First-principles data

| Formula | Symmetry | System | Method | Remark | Result |
|---|---|---|---|---|---|
| hcp Mg | P63/mmc | - | PBE+D3(BJ) | - | density of states within about 0.2 eV of the Fermi level 0.418 states/eV per atom |
| NiPtV | C2/c, #15 | (001) surface plane, 10.7 Å thick layer | AM05 | - | density of states within about 0.2 eV of the Fermi level 0.885 states/eV per atom |
| rock-salt ZrN | Fm-3m | (110) surface, 14.5 Å film | GGA-PBE | - | density of states within about 0.2 eV of the Fermi level 0.345 states/eV per atom |
| TiNiSi2 | Pmn21 | - | DFT-LDA | - | density of states within about 0.2 eV of the Fermi level 0.371 states/eV per atom |
| Co₅Ru | C2/m, #12 | - | GGA-PBEsol | doubtful | density of states within about 0.2 eV of the Fermi level 1.508 states/eV per atom; spin polarisation near the Fermi level -27.16 % |
| Ni₂BaAs₂ | C2/m, #12 | (001) surface plane, 3.9 Å thick layer | GGA-PBE | - | density of states within about 0.2 eV of the Fermi level 0.519 states/eV per atom |
| WTaN₂ | P-6m2, #187 | (11-20) surface plane, 5.8 Å thick layer | r2SCAN meta-GGA | - | density of states within about 0.2 eV of the Fermi level 0.566 states/eV per atom |
| NiPtGeSi | P2₁/m, #11 | (010) surface plane, 5.3 Å thick layer | r2SCAN+rVV10 | - | density of states within about 0.2 eV of the Fermi level 0.537 states/eV per atom |
| Mo | Im-3m, #229 | (111) surface plane, 4.5 Å thick layer | DFT-LDA | doubtful | density of states within about 0.2 eV of the Fermi level 0.669 states/eV per atom |
| AgThPO | P4/nmm, #129 | (100) surface plane, 5.9 Å thick layer | GGA-PBEsol | - | density of states within about 0.2 eV of the Fermi level 0.280 states/eV per atom |
| orthorhombic RuB₂ | - | (100) surface plane, 8.5 Å thick layer | r2SCAN meta-GGA | - | density of states within about 0.2 eV of the Fermi level 0.270 states/eV per atom |
| hcp Ni | - | (10-10) surface plane, 10.8 Å thick layer | GGA-PBE | - | density of states within about 0.2 eV of the Fermi level 1.995 states/eV per atom; spin polarisation near the Fermi level -82.75 %; largest spin moment on one atom 0.708 μB |
| VSe₂ | P-3m1, #164 | - | DFT-LDA | not the ground state | density of states within about 0.2 eV of the Fermi level 0.796 states/eV per atom; mean Fermi velocity 3.074 10⁵ m/s; largest spin moment on one atom 0.000 μB |
| 4H hexagonal Ag | - | (0001) surface plane, 11.9 Å thick layer | SCC-DFTB (tight binding) | - | density of states within about 0.2 eV of the Fermi level 0.352 states/eV per atom |
| Co3Si | P63/mmc | (0001) surface, 7.8 Å film | r2SCAN+rVV10 | - | density of states within about 0.2 eV of the Fermi level 1.217 states/eV per atom |
| Ga₂Li₃ | R-3m, #166 | (0001) surface plane, 9.2 Å thick layer | revPBE | - | density of states within about 0.2 eV of the Fermi level 0.518 states/eV per atom |